Computed values

Mo2CrRuN4 (space group P3m1), ordered, space group P3m1, 4% unlike pairs by optB86b-vdW -> density of states N(E) averaged over approximately E_F ± 0.4 eV 0.620 states/eV per atom